Formula  Space group  System  Theory  Remark  Result
tetragonal PtSnO$_4$ (platinum tin oxide)  I4$_1$md, No. 109  (100)-oriented surface, top layer O, then PtSnO$_2$, from the bulk band edges  HSE06  -  E$_{vac}$ − E$_{VBM}$ 8.23 eV
monoclinic Al2 Ca5 O14 Si3  C2/c, No. 15  (010)-oriented surface, top layer 2 O (out of 8 O), then 6 O (out of 8 O) and Ca  r²SCAN  -  surface energy per unit area 1.19 J/m^2
C40 TaSi$_2$  P6$_2$22, No. 180  Al as a dilute alloying solute  r²SCAN  it replaces Si  solution energy E$_{sol}$ at solute saturation 0.03 eV; ΔV 2.8 Å³ per solute atom
triclinic Ca1 Ge2 O5  P$\bar{1}$, No. 2  point defect $\mathrm{Sb_{Ge}}$, 1b (0 0 0.5), allowed μ$_i$ giving the lowest defect E$_{form}$  r2SCAN with HSE06 band edges  -  formation energy at the VBM for charge state +1 -2.72 eV; formation energy at the VBM for charge state -1 5.54 eV
H-type La2Si2O7  P-1  F on O's site, site 2i at 0.06 0.98 0.15  HSE06  further charges may be stable  transition level ε(+/-) measured from the VBM 5.09 eV; transition level ε(+/-) measured down from the CBM 1.79 eV
double perovskite La$_2$MgTiO$_6$  -  point defect $\mathrm{v_{Mg}}$, at the defect's most favorable μ limit  r2SCAN with HSE06 band edges  -  ΔH$_f$ (E$_F$ = E$_{VBM}$ + E$_g$/2) 0.99 eV
rhombohedral Ge1 Mg1 Te2  R$\bar{3}$m, No. 166  point defect $\mathrm{v_{Te}}$, at the defect's most favorable μ limit  r2SCAN+rVV10 with HSE06 band edges  further charges may be stable  ΔH$_f$ (E$_F$ = E$_{VBM}$ + E$_g$/2) 1.74 eV
tetragonal W$_2$FeB$_2$ (tungsten iron boride)  P4/mbm, No. 127  (201)-oriented surface, top layer B, then W  r²SCAN  -  μ$_{loc}$ (topmost Fe atoms) 2.49 μB
tetragonal Pu$_5$Si$_3$ (plutonium silicide)  I4/mcm, No. 140  point defect $\mathrm{v_{Si}}$ (q = 0), under Si-rich growth conditions, 4a site at x = 0, y = 0, z = 0.25  r²SCAN  Another defect let the crystal relax to a form that is 8 meV per atom lower, so the crystal may be unstable, though in a metal so small a gain may come from the sampling of k-points  formation energy without structural relaxation 1.93 eV; net magnetic moment change Δμ 2.2 μB
trigonal BaSr$_2$O$_3$ (barium strontium oxide)  P$\bar{3}$m1, No. 164  point defect $\mathrm{v_{O}}$, Wyckoff position 2d (1/3, 2/3, 0.82), most favorable growth conditions for the defect  r2SCAN with HSE06 band edges  further charges may be stable  formation energy at the VBM for charge state +2 -5.21 eV; formation energy at the VBM for charge state +1 -2.73 eV; formation energy at the VBM for charge state 0 1.31 eV
hexagonal Y$_2$PtSi$_3$ (yttrium platinum silicide)  P6/mmm, No. 191  point defect $\mathrm{v_{Pt}}$ (q = 0), in the platinum-rich limit  r²SCAN  -  defect formation energy 3.14 eV
orthorhombic S3 Sb4 Se3  Pmc2$_1$, No. 26  (010)-oriented surface, top layer S, then Sb, Se, Se and Sb, from the bulk band edges  r2SCAN+rVV10  -  E$_{vac}$ − E$_{VBM}$ 6.01 eV
rhombohedral MgMnIn$_4$Se$_8$ (magnesium manganese indium selenide)  R3m, No. 160  (10$\bar{1}$1)-oriented surface, top layer half a layer of In, then Mg and, on the other side, top layer half a layer of In, then In and 4 Se  r2SCAN+rVV10  -  surface energy γ̄ (mean of top and bottom surfaces) 0.64 J/m^2; average isotropic surface stress (positive = tensile) 0.6 N/m
spinel MgRh$_2$O$_4$  -  (111)-oriented surface, top layer half a layer of Rh, then Mg, from the bulk band edges  r²SCAN  -  E$_{vac}$ − E$_{VBM}$ 3.86 eV
CaSnO3  Pnma  La on Ca's site, in the growth that favours it most  r2SCAN with HSE06 band edges  further charges may be stable  ΔH$_f$ (E$_F$ = E$_{VBM}$ + E$_g$/2) -1.00 eV
monoclinic Rb$_2$NaAl$_6$F$_{21}$ (rubidium sodium aluminum fluoride)  C2, No. 5  point defect $\mathrm{H_{i}}$  r2SCAN with HSE06 band edges  By its imaginary polar vibration the perfect crystal would distort at 0 K, and these numbers are for the undistorted form  transition level ε(+/0) measured from the VBM 6.85 eV; transition level ε(+/0) measured down from the CBM 2.72 eV; transition level ε(0/-) measured from the VBM 6.92 eV; transition level ε(0/-) measured down from the CBM 2.65 eV